Calculated properties

Li7Mg5Ni4Ag2 in Cm, +1% biaxial strain in the (001) plane / SOGGA11 / density of states within about 0.4 eV of the Fermi level 0.447 states/eV per atom
BeAu2F4 in I-42m / r²SCAN / volume 14.4 Å³/atom
SrPb5Te6 in C2/m / DD-r2SCANH / theoretical band gap 1.61 eV
Sb4TeSe3I4 in P3m1 / LDA / volume 32.0 Å³/atom